When BaZn(CO₃)F₂ in P6₃/m (T/K = 300) is calculated with r2SCAN meta-GGA, the cubic forces at classical thermal displacements percent of harmonic is 15, the four phonon percent of heat carrying phonons scattering is 11 and the tunnelling percent of conductivity is 15.
We ran r2SCAN meta-GGA on RhSbO₄ in P2₁/c (T/K = 300) and found that its cubic forces at classical thermal displacements percent of harmonic is 12, its four phonon percent of heat carrying phonons scattering is 24 and its tunnelling percent of conductivity is 1.
We ran r2SCAN meta-GGA on pyrite-type SiN₂ (T/K = 300) and found that its cubic forces at classical thermal displacements percent of harmonic is 8, its four phonon percent of heat carrying phonons scattering is 2 and its tunnelling percent of conductivity is 0.00.
When Ba₃Ag₂S₄ in C2/m (T/K = 300) is calculated with r2SCAN+rVV10, the cubic forces at classical thermal displacements percent of harmonic is 22, the four phonon percent of heat carrying phonons scattering is 22 and the tunnelling percent of conductivity is 18.
We ran r2SCAN meta-GGA on Fe₃Al₂Si₃ in P1̄ (T/K = 600) and found that its cubic forces at classical thermal displacements percent of harmonic is 16, its four phonon percent of heat carrying phonons scattering is 7 and its tunnelling percent of conductivity is 11.
When NaBa₃RuO₆ in R3̄c (T/K = 300) is calculated with r2SCAN meta-GGA, the cubic forces at classical thermal displacements percent of harmonic is 18, the four phonon percent of heat carrying phonons scattering is 4 and the tunnelling percent of conductivity is 6.
We ran r2SCAN meta-GGA on Sc₄Zr₃O₁₂ in P1̄ (T/K = 300) and found that its cubic forces at classical thermal displacements percent of harmonic is 13, its four phonon percent of heat carrying phonons scattering is 14 and its tunnelling percent of conductivity is 27.
We ran r2SCAN+U on FeAlF₆ in R3̄ (T/K = 300) and found that its cubic forces at classical thermal displacements percent of harmonic is 17, its four phonon percent of heat carrying phonons scattering is 9 and its tunnelling percent of conductivity is 4.
We ran r2SCAN+U on Fe₂Pt₂O₇ in Fd3̄m (T/K = 600) and found that its cubic forces at classical thermal displacements percent of harmonic is 16, its four phonon percent of heat carrying phonons scattering is 14 and its tunnelling percent of conductivity is 23.
When chalcopyrite CuGaSe₂ in I4̄2d (T/K = 300) is calculated with r2SCAN meta-GGA, the cubic forces at classical thermal displacements percent of harmonic is 21, the four phonon percent of heat carrying phonons scattering is 15 and the tunnelling percent of conductivity is 2.
We ran r2SCAN meta-GGA on BaAl₂Ti₂O₈ in P3̄ (T/K = 300) and found that its cubic forces at classical thermal displacements percent of harmonic is 15, its four phonon percent of heat carrying phonons scattering is 10 and its tunnelling percent of conductivity is 9.
We ran r2SCAN meta-GGA on IrSiSe in P2₁/c (T/K = 600) and found that its cubic forces at classical thermal displacements percent of harmonic is 17, its four phonon percent of heat carrying phonons scattering is 4 and its tunnelling percent of conductivity is 1.
We ran r2SCAN meta-GGA on HgMoO4 in C2/c (at 600 K) and found that its cubic forces at classical thermal displacements percent of harmonic is 21, its four phonon percent of heat carrying phonons scattering is 23 and its tunnelling percent of conductivity is 21.
When Mg₃WO₆ in R3̄ (T/K = 300) is calculated with r2SCAN meta-GGA, the cubic forces at classical thermal displacements percent of harmonic is 15, the four phonon percent of heat carrying phonons scattering is 8 and the tunnelling percent of conductivity is 22.
When PdP2 in C2/c (at 300 K) is calculated with r2SCAN meta-GGA, the cubic forces at classical thermal displacements percent of harmonic is 13, the four phonon percent of heat carrying phonons scattering is 8 and the tunnelling percent of conductivity is 0.00.
We ran r2SCAN meta-GGA on BaPr₂CuO₅ in P4/mbm (T/K = 300) and found that its cubic forces at classical thermal displacements percent of harmonic is 15, its four phonon percent of heat carrying phonons scattering is 9 and its tunnelling percent of conductivity is 13.